Calculations on tetragonal Pd₄Pt in I4/m, no. 87 with DFT-PBEsol yield a computed bandgap of 0.00 eV.